1. (Gd,Ti):ZrO2, tetragonal P42/nmc, 6.25% Gd plus 3.12% Ti cation-site substitution with compensating vacancies on 1.56% of O sites, no applied stress, one SQS realization with cell contents Zr29Gd2TiO63: r²SCAN+rVV10 average Bader charge of Gd 2.22 e, average Bader charge of Zr 2.69 e, average Bader charge of Ti 2.32 e, average Bader charge of O -1.35 e
2. P21/c monoclinic phase of ZrO2 with Gd dopants at 6.25% of cation sites and charge-neutralizing O vacancies at 1.56% of sites, epitaxially strained to the (111) plane of the polar phase at +1% biaxial strain, in its own lowest-energy orientation, single Zr30Gd2O63 SQS: r²SCAN+rVV10 average Bader charge of Gd 2.19 e, average Bader charge of Zr 2.67 e, average Bader charge of O -1.34 e
3. (Gd,Ge):HfO2, tetragonal P42/nmc, 12.5% Gd plus 6.25% Ge cation-site substitution with compensating vacancies on 3.12% of O sites, no applied stress, one SQS realization with cell contents Hf26Gd4Ge2O62: r²SCAN+rVV10 (remark: the tetragonal cell is distorted, and is tetragonal only on average) average Bader charge of Gd 2.22 e, average Bader charge of Hf 2.73 e, average Bader charge of Ge 2.50 e, average Bader charge of O -1.37 e
4. tetragonal (P42/nmc) HfO2 with Gd on 12.5% of the cation sites, Ti on 6.25% of the cation sites and compensating vacancies on 3.12% of the O sites, stress-free, one quasi-random Hf26Gd4Ti2O62 cell: r²SCAN+rVV10 (remark: the tetragonal cell is distorted, and is tetragonal only on average; nearer to cubic than to tetragonal) average Bader charge of Gd 2.23 e, average Bader charge of Hf 2.73 e, average Bader charge of Ti 2.33 e, average Bader charge of O -1.36 e
5. tetragonal (P42/nmc) phase of HfO2 doped with Gd on 6.25% of cation sites, with 1.56% of the O sites vacant for charge compensation, epitaxially strained to the (001) plane of the polar phase at 0% biaxial strain, in its own lowest-energy orientation, single Hf30Gd2O63 SQS: r²SCAN+rVV10 (remark: the tetragonal cell is distorted, and is tetragonal only on average) average Bader charge of Gd 2.22 e, average Bader charge of Hf 2.73 e, average Bader charge of O -1.37 e
6. Pbcn-phase HfO2 with Gd and Ta substituting 6.25% and 6.25% of the cations, respectively, no applied stress, one SQS realization with cell contents Hf28Gd2Ta2O64: r²SCAN+rVV10 average Bader charge of Gd 2.23 e, average Bader charge of Hf 2.74 e, average Bader charge of Ta 3.05 e, average Bader charge of O -1.36 e